Ir4Mo5Ni (101) surface (P4/mmm, No. 123), 10.8 Å thick film
functional: r²SCAN
mean distance to the nearest neighbour: 2.605 Å
distance between the film's outermost nuclei: 9.996 Å
shortest distance between two atoms: 2.475 Å

La3NiPt2Sn2Zn (Amm2, No. 38)
functional: GGA-PBEsol
elastic Debye temperature: 237.1 K